Simulation summary

GGA-PBEsol run on α-Cu3V2O8 [P-1] (remark: doubtful: the cells may be in different spin or electronic states, so their differences needn't come from the stated change) finished: spin polarisation of the electronic states near the Fermi level = -37.27 %